A neutral S atom on Si's site in clean 2×1 Si(001) with all top-layer sites occupied by antimony (surface supercell of 2.36 nm²) was studied in r2SCAN+rVV10 (remark: the dopant has lost some of that site's bonds), where its average S–host bond length for S in the second atomic layer equals 2.23 Å and its mean S–host bond length in the fourth atomic layer (between the dimer rows) equals 2.37 Å.